DFT results

clean Cu(111) surface, C atom (bonded to 3 H and Al; one of 2 alike) of intact adsorbed AlMe2Cl, adsorbed at a surface density of 1.14 × 10¹⁴ per cm²; PBEsol ΔSCF on r²SCAN+rVV10 geometries (remark: not checked against measurements); vacuum-referenced C 1s BE shift (adsorbate-free substrate's work function added) from the vapor-phase Me2AlCl value for C with bonds to 3 H and Al: -2.22 eV
bare (001) surface of C54-TiSi₂, C atom (bonded to 3 H and C) of intact adsorbed GaEt3, adsorbed at a surface density of 0.64 × 10¹⁴ per cm²; PBEsol ΔSCF on r²SCAN+rVV10 geometries (remark: not checked against measurements; the thin slab distorts; the surface is metastable, as it has a lower form; at best metastable, as a reacted form is lower); shift in carbon 1s binding energy from that of C bonded to 3 H and C in triethylgallium (TEG) vapor, once the pre-adsorption surface work function is added: -1.50 eV
Ru(0001), with a full layer of H in fcc hollows, C atom (in C3H7O; bonded to 3 H and C; one of 2 alike) of reacted acetone (turned into C3H7O (with H from the slab, on Ru)), coverage 0.99 per nm²; PBEsol ΔSCF on r²SCAN+rVV10 geometries (remark: not checked against measurements; other products may be lower; the hole is probably overscreened in this small cell); core-level C 1s binding-energy shift (relative to C bonded to 3 H and C in gaseous acetone, after adding the adsorbate-free surface's work function): -1.38 eV
clean RuAl(110), C atom (bonded to H, 2 C and Mg; one of 4 alike) of intact adsorbed MgCp2, adsorbed at a surface density of 1.00 × 10¹⁴ per cm²; r²SCAN ΔSCF on r²SCAN+rVV10 geometries (remark: not checked against measurements; partly dissociated, with a bond stretched by over 18%; at best metastable, as a reacted form is lower); core-level C 1s binding-energy shift (relative to C bonded to H, 2 C and Mg in gaseous MgCp2, after adding the adsorbate-free surface's work function): -1.14 eV; initial-state part of the C 1s shift (relative to C bonded to H, 2 C and Mg in gaseous MgCp2, after adding the adsorbate-free surface's work function): 1.20 eV; final-state (screening) part of the C 1s shift (relative to C bonded to H, 2 C and Mg in gaseous MgCp2, after adding the adsorbate-free surface's work function): -2.34 eV
bare Rh(111), C atom (bonded to H, 2 C and Ru; C-C 1.45 to 1.46 Å, C-Ru 2.09 Å) of intact adsorbed Ru(EtCp)2, coverage 1.01 per nm²; r²SCAN ΔSCF on r²SCAN+rVV10 geometries (remark: not checked against measurements; partly dissociated, with a bond stretched by over 18%); shift in carbon 1s binding energy from that of carbon bonded to H, 2 C and Ru in gaseous bis(ethylcyclopentadienyl)ruthenium, 1.43, 1.43 and 2.18 Å from its non-hydrogen neighbors, once the adsorbate-free surface's work function is added: -0.56 eV; initial-state part of the C 1s shift (relative to C bonded to H, 2 C and Ru in gaseous Ru(EtCp)2, 1.43, 1.43 and 2.18 Å from its heavy neighbours, after adding the adsorbate-free surface's work function): 1.58 eV; final-state (screening) part of the C 1s shift (relative to C bonded to H, 2 C and Ru in gaseous Ru(EtCp)2, 1.43, 1.43 and 2.18 Å from its heavy neighbours, after adding the adsorbate-free surface's work function): -2.14 eV
α-Al2O3 (R-3c), C on Al's site next to interstitial O, charge -3, atom: C with 2 O at 1.25 to 1.28 Å and 1 Al at 1.86 Å, part of the defect; r²SCAN ΔSCF (remark: such values missed their lab check; less sure, as charge may have moved towards the hole); C 1s BE shift referenced to the carbon-on-aluminum defect with charge +1: -6.20 eV; core-hole screening contribution to the C 1s binding-energy shift with respect to substitutional C_Al with charge +1: 0.22 eV
amorphous HfO2 with 6.7 OH per nm², C atom (in C5H9O2; bonded to 4 C) of reacted tBuCOOH (split into C5H9O2 (on Hf) and H (on O)), coverage 0.84 per nm²; PBEsol ΔSCF on r²SCAN+rVV10 geometries (remark: not checked against measurements; one small patch, and a learned potential made the glass; other products may be lower); core-level C 1s binding-energy shift (relative to C bonded to 4 C in gaseous tBuCOOH): -1.13 eV
amorphous InGaZnO₄ with 6.9 OH groups/nm², C atom (bonded to 3 H and N; C-N 1.47 Å; one of 5 alike) of intact adsorbed ZrCp(NMe2)3, adsorbed at a surface density of 0.86 × 10¹⁴ per cm²; r²SCAN ΔSCF on r²SCAN+rVV10 geometries (remark: not checked against measurements; one small patch, and a learned potential made the glass; the surface is metastable, as it has a lower form; at best metastable, as a reacted form is lower); C 1s core-level shift relative to C bonded to 3 H and N in gas-phase ZrCp(NMe2)3: -0.37 eV; initial-state part of the C 1s shift (relative to C bonded to 3 H and N in gaseous ZrCp(NMe2)3): 0.86 eV; final-state (screening) part of the C 1s shift (relative to C bonded to 3 H and N in gaseous ZrCp(NMe2)3): -1.23 eV
amorphous SiO₂ with 4.1 OH groups/nm², C atom (in C12H34N4Zr; bonded to 3 H and C; 1.3 Å above the adsorbate-free surface's top heavy atom; one of 3 alike) of reacted Zr(NEtMe)4 (turned into C12H34N4Zr (with H2 from the slab, on O)), adsorbed at a surface density of 0.69 × 10¹⁴ per cm²; HSE06 ΔSCF on r²SCAN+rVV10 geometries (remark: not checked against measurements; one small patch, and a learned potential made the glass; the surface is metastable, as it has a lower form; other products may be lower); core-level C 1s binding-energy shift (relative to C bonded to 3 H and C in gaseous Zr(NEtMe)4): 0.55 eV
clean NiAl(110), C atom (bonded to 2 H, C and S) of intact adsorbed BuSH, adsorbed at a surface density of 1.08 × 10¹⁴ per cm²; RPBE ΔSCF on r²SCAN+rVV10 geometries (remark: not checked against measurements); core-level C 1s binding-energy shift (relative to C bonded to 2 H, C and S in gaseous BuSH, after adding the adsorbate-free surface's work function): -1.38 eV
carbon (Fd3̄m), oxygen–vacancy pair (VC–OC), charge +2, atom: C with 3 C at 1.52 to 1.53 Å and 1 O at 1.56 Å, 1.6 Å from the defect; HSE06 ΔSCF on r²SCAN geometries (remark: such values missed their lab check); ΔBE(C 1s) vs. defect-free bulk: 3.45 eV
clean W(110) surface, C atom (in C5H15N2Si; bonded to 3 H and Si, and to W of the surface) of reacted SiMe2(NMe2)2 (split into C5H15N2Si (on W) and CH3 (on W)), adsorbed at a surface density of 0.88 × 10¹⁴ per cm²; r²SCAN ΔSCF on r²SCAN+rVV10 geometries (remark: not checked against measurements; other products may be lower); C 1s core-level shift (CLS) referenced to C with 3 H and one Si as neighbors in the free SiMe2(NMe2)2 molecule, with the adsorbate-free substrate's work function added: -0.70 eV; initial-state part of the C 1s shift (relative to C bonded to 3 H and Si in gaseous SiMe2(NMe2)2, after adding the adsorbate-free surface's work function): 2.00 eV; final-state (screening) part of the C 1s shift (relative to C bonded to 3 H and Si in gaseous SiMe2(NMe2)2, after adding the adsorbate-free surface's work function): -2.70 eV
clean AlN(101̄0), C atom (in C2H5O; bonded to 3 H and C) of reacted EtOH (split into C2H5O (on Al) and H (on N)), adsorbed at a surface density of 1.08 × 10¹⁴ per cm²; r²SCAN ΔSCF on r²SCAN+rVV10 geometries (remark: not checked against measurements; other products may be lower); core-level C 1s binding-energy shift (relative to C bonded to 3 H and C in gaseous EtOH): -0.98 eV; initial-state part of the C 1s shift (relative to C bonded to 3 H and C in gaseous EtOH): 0.81 eV; final-state (screening) part of the C 1s shift (relative to C bonded to 3 H and C in gaseous EtOH): -1.79 eV
clean β-Si₃N₄(0001) surface, C atom (in C2H6N; bonded to 3 H and N; one of 2 alike) of the adsorbed product of the step SiMe3(NMe2) → SiMe3* + NMe2*, adsorbed at a surface density of 0.67 × 10¹⁴ per cm²; r²SCAN ΔSCF on r²SCAN+rVV10 geometries (remark: not checked against measurements; the surface is metastable, as it has a lower form; the product may have lower forms); C 1s core-level shift (CLS) from the C site with 3 H and one N as nearest neighbors in an isolated DMATMS molecule: -0.37 eV; initial-state contribution to the C 1s core-level shift relative to C bonded to 3 H and N in gas-phase SiMe3(NMe2): 0.75 eV; final-state term of ΔEB(C 1s) relative to C bonded to 3 H and N in gaseous (CH3)3SiN(CH3)2: -1.12 eV
Ir(111) with a quarter monolayer of O adsorbed at fcc hollows in a (2×2) pattern, C atom (in C10H9Ru; bonded to 2 C and Ru, and to Ir of the surface) of the adsorbed product of the step RuCp2 → C10H9Ru* + H* (RuCp2 dissociates at a C-H bond of a ring), adsorbed at a surface density of 0.98 × 10¹⁴ per cm²; RPBE ΔSCF on r²SCAN+rVV10 geometries (remark: not checked against measurements; the product may have lower forms); work-function-corrected C 1s BE shift (adsorbate-free surface Φ added) relative to C bonded to H, 2 C and Ru in gas-phase Ru(C5H5)2: -0.86 eV
4H-SiC with a nitrided SiO₂ dielectric on its polar faces, C atom (bonded to 3 Si at 1.81 to 1.85 Å; 1.6 Å from the defect's centre; 0.9 Å into the 4H-SiC from the interface at the C face (000-1) of 4H-SiC) at interstitial H (charge -1; 0.7 Å into the amorphous SiO2 from the interface at the C face (000-1) of 4H-SiC) in a stack; PBEsol ΔSCF on HSE06 geometries (remark: atoms' shifts narrowly missed their lab check; one small model of the interface; the H stays a proton, with its electrons on the stack's own atoms); C 1s XPS chemical shift from the mean binding energy in the defect-free 4H-SiC interior: -1.24 eV; carbon 1s chemical shift excluding final-state screening, referred to the average photoemission line inside the defect-free SiC (4H polytype): -1.29 eV; total minus initial-state C 1s core-level shift, both referenced to the mean line inside defect-free 4H-SiC: 0.05 eV
Cl-terminated Si(100)-(2×1) (one Cl per dimer atom), C atom (in C7H6O; bonded to 3 C) of reacted benzaldehyde (inserted into a surface Si-Si bond), adsorbed at a surface density of 0.85 × 10¹⁴ per cm²; PBEsol ΔSCF on r²SCAN+rVV10 geometries (remark: not checked against measurements; other products may be lower); core-level C 1s binding-energy shift (relative to C bonded to 3 C in gaseous benzaldehyde): -1.18 eV
SiO2 on diamond(111), C atom (bonded to 1 H at 1.08 Å and 3 C at 1.52 to 1.53 Å; 0.8 Å into the diamond from the interface) in a stack; r²SCAN ΔSCF on HSE06 geometries (remark: atoms' shifts narrowly missed their lab check; one small model of the interface); core-level C 1s binding-energy shift (relative to the mean line inside the diamond): -0.55 eV
TiN(111), with a full layer of O in the places of the next N, and H on one O in three, C atom (in C4H8O; bonded to 2 H and 2 C; one of 2 alike) of reacted butanal (turned into C4H9O2 (with OH from the slab, on Ti)), coverage 1.08 per nm²; RPBE ΔSCF on r²SCAN+rVV10 geometries (remark: not checked against measurements; an idealized termination; other products may be lower; the hole is probably overscreened in this small cell); core-level C 1s binding-energy shift (relative to C bonded to 2 H and 2 C in gaseous butanal, 1.52 and 1.52 Å from its heavy neighbours, after adding the adsorbate-free surface's work function): -2.31 eV
bare Co(0001), C atom (in C4H4S; bonded to H and C, and to 3 Co of the surface) of reacted thiophene (rearranged), coverage 1.19 per nm²; PBEsol ΔSCF on r²SCAN+rVV10 geometries (remark: not checked against measurements; other products may be lower); core-level C 1s binding-energy shift (relative to C bonded to H, C and S in gaseous thiophene, after adding the adsorbate-free surface's work function): -1.77 eV
zinc-blende ZnS(110), with one H2S for each top Zn, a third of them split into SH and H, C atom (in C3H9Si; bonded to 3 H and Si; one of 3 alike) of the adsorbed product of the step S-H* + SiMe3(NMe2) → S-SiMe3* + HNMe2, adsorbed at a surface density of 0.82 × 10¹⁴ per cm²; HSE06 ΔSCF on r²SCAN+rVV10 geometries (remark: not checked against measurements; the surface is metastable, as it has a lower form; the product may have lower forms); C 1s core-level shift (CLS) from the C site with 3 H and one Si as nearest neighbors in an isolated DMATMS molecule: -0.51 eV
bare CoSi2(111), ending in a Si-Co-Si trilayer, C atom (bonded to 3 H and C; C-C 1.54 Å) of intact adsorbed AlEt3, coverage 0.91 per nm²; r²SCAN ΔSCF on r²SCAN+rVV10 geometries (remark: not checked against measurements; at best metastable, as a reacted form is lower); core-level C 1s binding-energy shift (relative to C bonded to 3 H and C in gaseous AlEt3, after adding the adsorbate-free surface's work function): -0.92 eV; initial-state part of the C 1s shift (relative to C bonded to 3 H and C in gaseous AlEt3, after adding the adsorbate-free surface's work function): 1.28 eV; final-state (screening) part of the C 1s shift (relative to C bonded to 3 H and C in gaseous AlEt3, after adding the adsorbate-free surface's work function): -2.20 eV
clean Mo(110) surface, C atom (bonded to 3 H and N; one of 2 alike) of intact adsorbed 1,3-dimethylimidazol-2-ylidene, adsorbed at a surface density of 0.89 × 10¹⁴ per cm²; PBEsol ΔSCF on r²SCAN+rVV10 geometries (remark: not checked against measurements); core-level C 1s binding-energy shift (relative to C bonded to 3 H and N in gaseous IMe, after adding the adsorbate-free surface's work function): -0.98 eV
clean InP(110), C atom (in C6H18HfN3; bonded to 3 H and N; one of 6 alike) of the adsorbed product of the step Hf(NMe2)4 → Hf(NMe2)3* + NMe2*, adsorbed at a surface density of 0.68 × 10¹⁴ per cm²; PBEsol ΔSCF on r²SCAN+rVV10 geometries (remark: not checked against measurements; the product may have lower forms); core-level shift (CLS) of C 1s referenced to the C atom with 3 H and one N as nearest neighbors in an isolated Hf(NMe2)4 molecule: -0.08 eV